Crystal	Case	Method	Remark	Initial-state O 1s binding energy relative to the average for oxygen in the defect-free film [eV]	Initial-state chemical shift of the O 1s XPS binding energy from the same atom's defect-free value [eV]
low-density non-crystalline InGaZnO4 (mass density 5.24 g/cm³)	O atom (bonded to 4 In; 3.53 Å from the defect) at interstitial H (charge +1; as a hydroxyl; nearest metals Zn at 2.5 Å, In at 2.7 Å, Ga at 3.2 Å, Ga at 3.4 Å and Zn at 3.5 Å)	DFT-r2SCAN	not checked against measurements; a learned potential made the glass; without the cell's charged background, about 0.2 eV higher per unit of positive charge; with the core hole its sign may differ	0.37	0.04